Simulation summary

When LaYO2I2 (Imma) is calculated with PBE+D3(BJ), the static dielectric constant ε_0 is 13.8.